| formula | symmetry | system | method | remark | result |
|---|---|---|---|---|---|
| CaGeF6 | Fm-3m | - | DFT-r2SCAN | doubtful | hole mass (harmonic mean over directions) 4.612 m_e |
| A15 V3Si | Pm-3n | +1.6% uniaxial strain along [111] | rev-vdW-DF2 | - | lowest optical phonon at the zone centre (negative if imaginary) 124.3 cm⁻¹ |